DFT results

| compound | space group | theory | theoretical direct band gap [eV] | theoretical fundamental gap including spin–orbit effects [eV] |
|---|---|---|---|---|
| rhombohedral Rb2BaCr2O8 | #166 | r²SCAN+U | 3.49 | 3.32 |
| tetragonal MnAu2GeS4 | #82 | hybrid DFT (HSE06) | 1.23 | 1.12 |